DFT results

Crystal, Space group, System, Theory, Remark, Result
MgPt2, I41/amd, "neutral Pt vacancy (next to 6 Mg and 6 Pt), 24-atom cell", r²SCAN, -, average outward displacement of the defect's nearest neighbors -0.002 angstrom; largest atomic shift in the host crystal 0.070 angstrom
Mg4Zn4TeSSe6, Cm, -, WC, -, harmonic mean of the directional hole effective masses 0.374 m_e
Zr3O, R-3c, -, MACE-MPA-0 (machine-learned potential), -, enthalpy of formation -1.45 eV/atom
ordered PdIn0.5Ga0.5, P6_3/mmc, "Sn substitutional on In, sublattice concentration 1/8", optB88-vdW, doubtful: it includes the strain energy of another functional's geometry, ΔE_sub 0.25 eV
manganese aluminum boride (Mn3Al2B2), Cmmm, -, PBEsol, doubtful, DOS within ~0.2 eV of EF 0.601 states/eV per atom
SnGeTe3, P-31m, -, LDA, -, K0 35 GPa
SrLaAu3, Cmcm, -, r2SCAN+SOC, -, calculated VBM–CBM gap 0.00 eV
Mo-Cu-Al compound MoCuAl10, P-1, "neutral Al vacancy (next to 9 Al and 3 Cu), periodic cell with 36 atoms", r2SCAN+SOC, -, DOS within ~0.4 eV of EF 0.453 states/eV per atom